DFT results

HSE06 predicts that Ba2HfZrO6 (No. 225) has a calculated minimum direct energy gap of 4.932 eV.
PBEsol gives Zr3GeO8 (No. 25) (remark: doubtful) a directional harmonic mean hole mass ⟨1/mh*⟩⁻¹ of 2.130 mₑ.
MACE-MPA-0 (machine-learned potential) gives Ba3FeN3 (No. 176) (-4.5% biaxial strain in the (0001) plane) a V/N of 21.8 Å3/atom.
PBEsol predicts that V2RuFe (No. 123) (+1.6% biaxial strain in the (100) plane, other dimensions held) has a magnetic moment per atom of 0.32 Bohr magnetons per atom.
r2SCAN predicts that HgS (No. 186) (started as P63mc (form 2)) has a total energy with respect to the P63mc structure (form 1) of -0.15 meV per atom.
MACE-MPA-0+D3(BJ) (machine-learned potential) predicts that AlGa3O6 (R3) has a V/N of 9.5 Å3/atom.
PBEsol predicts that V6GaSn (No. 200) (no spin) has a calculated E_gap of 0.00 eV.
MACE-MPA-0 (machine-learned potential) gives Sn2GeSiO6 (R3) a V/N of 15.1 Å3/atom.
GW (G0W0 from PBE) predicts that W3MoSe6Te2 (Pmm2) (-2% uniaxial strain along [001]) has a calculated minimum direct energy gap of 1.139 eV.
PET-OMat-S (machine-learned potential) predicts that MoCoAl10 (No. 148) has a V/N of 15.1 Å3/atom.
PET-OMat-S (machine-learned potential) gives TiW (No. 65) (+2% biaxial strain in the (001) plane) (remark: without LO-TO splitting) an ω_max(Γ) of 215 cm-1.
PBEsol gives CeMg (No. 221) (+1.6% uniaxial strain along [001]) a Fermi velocity averaged over the Fermi surface of 0.917 10⁵ m/s, an E(ε) − E(0) of 0.386 meV per atom and a uniaxial stress σ (positive in tension) of 0.249 GPa.